DFT results

| Formula | Space group | System | Method | Remark | Result |
|---|---|---|---|---|---|
| NaInCl4 (sodium tetrachloroindate) | R-3m | at p = 1.5 GPa | PBEsol | doubtful | orientationally averaged effective hole mass (harmonic average) 1.709 m₀ |
| B6N5P | Cm | - | GFN1-xTB (tight binding) | doubtful | orientationally averaged effective hole mass (harmonic average) 0.592 m₀ |
| Zn2MgO3 | Cmc21 | [010]–[100] shear strain: +1.5% | RPBE | - | orientationally averaged effective hole mass (harmonic average) 0.834 m₀; ΔE vs. the undeformed cell 0.453 meV/atom; shear stress 0.545 GPa |
| ScAl5N6 | R3 | - | PBE | doubtful | orientationally averaged effective hole mass (harmonic average) 0.773 m₀ |
| CdZnGa4O8 | F-43m | - | optB88-vdW | doubtful | orientationally averaged effective hole mass (harmonic average) 2.027 m₀ |
| SnCSi2O8 | Immm | - | PBEsol | - | orientationally averaged effective hole mass (harmonic average) 1.676 m₀ |
| tetragonal lead titanate | P4mm | +1.6% strain along the [110] axis, no transverse cell relaxation | r²SCAN | - | orientationally averaged effective hole mass (harmonic average) 0.543 m₀; ΔE vs. the undeformed cell 2.469 meV/atom; uniaxial stress (tension positive) 4.202 GPa |
| ordered InP0.75As0.25 | Cm | - | PBEsol+D3 | doubtful: the gap is so narrow that the bands may be inverted | orientationally averaged effective hole mass (harmonic average) 0.076 m₀ |
| K2NiF4-type strontium orthostannate | I4/mmm | biaxially strained by +1% in the (001) plane | GLLB-SC | - | orientationally averaged effective hole mass (harmonic average) 1.744 m₀ |
| SnSiGe2O8 | P-1 | +1% biaxial strain in the (001) plane, other dimensions held | BLYP | - | orientationally averaged effective hole mass (harmonic average) 1.525 m₀; ΔE vs. the undeformed cell 2.262 meV/atom; mean biaxial stress (tension positive) 3.945 GPa |
| HfSiC2 | Pm | - | LDA | doubtful: the gap is so narrow that the bands may be inverted | orientationally averaged effective hole mass (harmonic average) 2.282 m₀ |
| w-BN | P63mc | +1.5% uniaxial strain along [0001] | PBEsol+D3(BJ) | - | orientationally averaged effective hole mass (harmonic average) 0.686 m₀; ΔE vs. the undeformed cell 4.011 meV/atom; uniaxial stress (tension positive) 15.26 GPa |
| ordered WSe1.25Te0.75 | Cm | biaxially strained by +0.8% in the (100) plane | PBE+D3(BJ) | - | orientationally averaged effective hole mass (harmonic average) 0.957 m₀; ΔE vs. the undeformed cell 1.627 meV/atom; mean biaxial stress (tension positive) 1.542 GPa |
| NaLi5Bi2 | P3m1 | - | PBEsol | - | orientationally averaged effective hole mass (harmonic average) 0.202 m₀; G_VRH 18.25 GPa; E_VRH 43.88 GPa; elastic stiffness constant C11 59.15 GPa; elastic stiffness constant C12 14.08 GPa |
| ordered GaSe0.75S0.25 | P3m1 | under uniaxial strain of +1% in the [1-100] direction | PBEsol+D3(BJ) | - | orientationally averaged effective hole mass (harmonic average) 0.218 m₀ |
| Al6Se5S | - | sheet | r²SCAN | doubtful | orientationally averaged effective hole mass (harmonic average) 2.546 m₀ |
| TiGe2O6 | C2 | - | GLLB-SC | doubtful | orientationally averaged effective hole mass (harmonic average) 4.287 m₀ |
| TiSnSr2O6 | P4/mmm | at p = 12 GPa | PBEsol | doubtful | orientationally averaged effective hole mass (harmonic average) 1.035 m₀ |
| Ge2SnTiO6 | P4/mmm | - | PBE | doubtful | orientationally averaged effective hole mass (harmonic average) 1.455 m₀ |
| ordered W0.25Mo0.75S0.75Se1.25 | P3m1 | biaxially strained by -3.6% in the (0001) plane | GFN1-xTB (tight binding) | doubtful: it relaxed to a cell whose proportions differ from the given one's by over 8% | orientationally averaged effective hole mass (harmonic average) 1.042 m₀; ΔE vs. the undeformed cell 28.76 meV/atom; mean biaxial stress (tension positive) -7.207 GPa |
| HfLuNO2 | Pmma | - | PBEsol | - | orientationally averaged effective hole mass (harmonic average) 0.504 m₀ |
| ordered Sn1.5Ge0.5SiN4 | Imm2 | [001]–[010] shear strain: +3.38% | LDA | - | orientationally averaged effective hole mass (harmonic average) 0.899 m₀ |
| ZnSnO2 | P4mm | - | PBE+D3 | doubtful | orientationally averaged effective hole mass (harmonic average) 0.904 m₀ |
| ordered Hf1.5Zr1.5N2O3 | Cm | +3% strain along the [010] axis, no transverse cell relaxation | PBE | doubtful | orientationally averaged effective hole mass (harmonic average) 1.791 m₀ |
| SiGe | R3m | +0.5% biaxial strain in the (11-20) plane | PBEsol | - | orientationally averaged effective hole mass (harmonic average) 0.122 m₀; ΔE vs. the undeformed cell 0.609 meV/atom; mean biaxial stress (tension positive) 0.908 GPa |
| tetragonal spinel lithium zinc niobate | - | under uniaxial strain of -0.8% in the [001] direction | vdW-DF-cx | - | orientationally averaged effective hole mass (harmonic average) 2.463 m₀ |
| TiSiC2 | R3m | cell parameters taken from ZrSiC2 | LDA (VWN) | doubtful | orientationally averaged effective hole mass (harmonic average) 0.678 m₀ |
| ordered Sn0.125Si0.375Ge0.5 | P-4m2 | +1.6% strain along the [001] axis, no transverse cell relaxation | GFN1-xTB (tight binding) | doubtful: the gap is so narrow that the bands may be inverted | orientationally averaged effective hole mass (harmonic average) 0.119 m₀ |
| YSc3B2N6 | Cm | (100) biaxial strain, ε∥ = -3%, ε⊥ = 0 | LDA | - | orientationally averaged effective hole mass (harmonic average) 1.428 m₀ |
| Sn3ZnO4 | P4mm | at p = 4.5 GPa | rVV10 | - | orientationally averaged effective hole mass (harmonic average) 1.335 m₀ |
| GaScO3 | R3c | - | PBEsol | doubtful | orientationally averaged effective hole mass (harmonic average) 1.985 m₀ |
| ordered In0.5Ga0.5S0.5Se0.5 | Pm | - | r2SCAN+D4 | - | orientationally averaged effective hole mass (harmonic average) 0.313 m₀ |